r2SCAN predicts that tetragonal WMoGa [I4mm, No. 107] (at the lattice parameters of TaMoGa) has a mean nearest-neighbour distance of 2.748 Å and a mean bond length between the W site and its 10 nearest neighbours of 2.786 Å.
r2SCAN+D3(BJ) gives HRhSe2 [Pmn21] (lattice parameters set to HRhS2 values) a mean nearest-neighbour distance of 1.915 Å and a mean first-shell distance at the Se site of 2.232 Å.
r2SCAN predicts that tetragonal CdAg<sub>2</sub>ZrS<sub>4</sub> [I-4, No. 82] (at the lattice parameters of CdAg<sub>2</sub>TiS<sub>4</sub>) has a mean nearest-neighbour distance of 2.440 Å and a mean bond length between the Zr site and its 4 nearest neighbours of 2.404 Å.
r2SCAN predicts that orthorhombic InGa<sub>2</sub>AlAs<sub>4</sub> [Pmm2, No. 25] (at the lattice parameters of InGa<sub>2</sub>AlP<sub>4</sub>) has a mean nearest-neighbour distance of 2.393 Å and a mean bond length between the As site and its 4 nearest neighbours of 2.414 Å.
r2SCAN predicts that TaWRu4Ag2 [C2/m] (on the lattice of TaWRu4Ir2) has a mean nearest-neighbour distance of 2.726 Å and a mean bond length between the Ag site and its 12 nearest neighbours of 2.730 Å.
r2SCAN predicts that TiNbTa4 [F-43m] (on the lattice of TiNbCr4) has a mean nearest-neighbour distance of 2.566 Å and a mean bond length between the Ta site and its 6 nearest neighbours of 2.428 Å.
r2SCAN gives NaBeSb [P4/nmm] (on the lattice of NaBeAs) a mean nearest-neighbour distance of 2.594 Å and a mean bond length between the Sb site and its 4 nearest neighbours of 2.441 Å.
r2SCAN predicts that monoclinic PtAuBi<sub>3</sub> [P2<sub>1</sub>/m, No. 11] (at the lattice parameters of NiAuBi<sub>3</sub>) has a mean nearest-neighbour distance of 2.790 Å and a mean bond length between the Pt site and its 9 nearest neighbours of 2.904 Å.
PBEsol predicts that orthorhombic Hf<sub>2</sub>CrN [Immm, No. 71] (at the lattice parameters of Hf<sub>2</sub>TiN) has a mean nearest-neighbour distance of 2.115 Å and a mean bond length between the Cr site and its 2 nearest neighbours of 2.038 Å.
r2SCAN predicts that zinc-blende ZnSe (+1% strain along the [110] axis, no transverse cell relaxation) has a mean nearest-neighbour distance of 2.459 Å, a minimum distance from Se to its nearest neighbors of 2.459 Å and a maximum first-shell bond length around selenium of 2.464 Å.
r2SCAN gives orthorhombic MoAu [Pmmn, No. 59] (at the lattice parameters of TaAu) a mean nearest-neighbour distance of 2.788 Å and a mean bond length between the Mo site and its 12 nearest neighbours of 2.909 Å.
r2SCAN gives trigonal MgCd<sub>2</sub>S<sub>3</sub> [P-3m1, No. 164] (-1.5% (0001) biaxial strain, out-of-plane dimension fixed) a mean nearest-neighbour distance of 2.645 Å, a minimum distance from Mg to its nearest neighbors of 2.600 Å and a maximum first-shell bond length around magnesium of 2.600 Å.